a-InGaZnO4:H_i, model 7 (168 atoms/cell) / DD-PBE0 + transition-state theory with r2SCAN prefactors (remark: a learned potential made the glass; the activation energy is too high, to judge by measurements) / log10 of the defect diffusion coefficient in cm²/s for charge state +1 at 100 °C -17.6 / log10 of the defect diffusion coefficient in cm²/s for charge state +1 at 200 °C -14.2 / log10 of the defect diffusion coefficient in cm²/s for charge state +1 at 300 °C -12.0 / log10 of the defect diffusion coefficient in cm²/s for charge state +1 at 400 °C -10.5